DFT results

We ran HSE on the point defect Hf_Sb in A7 antimony (site fraction 1/54) (remark: doubtful: it includes the strain energy of another functional's geometry) and found that its ΔE_sub is 0.80 eV.

We ran TM on the point defect Co_Ru in As1 Mg1 Ru1 [P4/nmm] (site fraction 1/8) (remark: doubtful: it includes the strain energy of another functional's geometry) and found that its ΔE_sub is 0.21 eV.